Computed values

PBEsol ΔSCF on r²SCAN+rVV10 geometries predicts that a C atom (in C2H7HfO3Zn; bonded to 2 H, C and Zn) of the adsorbed product of the step Hf-O-H* + ZnEt2 → Hf-O-ZnEt* + C2H6 (earlier: HfCl4 binds at O-H and loses Cl as HCl, then H2O replaces the grafted group's Cl with OH, releasing HCl (three times)) on (101) face of alpha-cristobalite SiO2 carrying 4.9 hydroxyls per square nanometre as single silanols (coverage 0.61 × 10¹⁴ cm⁻²) (remark: its lab check passed, but had no case like this; the product may have lower forms) has a C 1s core-electron binding energy (CEBE) from the adsorbate-free substrate's vacuum level on a scale anchored to one measured line of 289.67 eV.